{"formula": "the reaction (CH3)3CNH2* → CH3C(CH2)(CH3)NH2* + H* on Ru(0001) precovered with 1.3 dmbd per nm²", "case": "1.59 nm² cell, dmbd: 2,3-dimethylbutadiene", "xc": "r2SCAN+rVV10//rev-vdW-DF2", "remark": "the same calculation in rev-vdW-DF2 missed its lab check on clean surfaces' barriers", "ETS − EIS, with the adsorbed reactant as initial state [eV]": 0.60}
{"formula": "a-In-Ga-O (cation ratio In:Ga = 1:1)", "case": "O atom (neighbours Ga at 1.88 Å (which has 4 O), Ga at 1.98 Å (5 O), In at 2.20 Å (5 O), In at 2.61 Å (5 O); 2.25 Å from the defect) at an O vacancy (charge 0; the missing O was bonded to 3 In and 1 Ga; nearest metals In at 1.7 Å, In at 2.0 Å, In at 2.4 Å, Ga at 2.4 Å and Ga at 3.4 Å), 1 eV broadening, energy scale calibrated to ZnO's measured peak", "xc": "LAK with a full core hole on r2SCAN geometries", "remark": "such values missed their lab check; a learned potential made the glass", "leading-edge position of the O K-edge XAS at σ_abs = 0.25 Mb [eV]": 531.46, "E_centroid (O K-edge XAS, 528–548 eV) [eV]": 538.31, "O K-edge XANES peak energy (peak 1 of 3) [eV]": 535.0, "energy of the 2nd of 3 peaks in the O K-edge XANES [eV]": 538.3, "energy of the 3rd of 3 peaks in the O K-edge XAS spectrum [eV]": 544.1}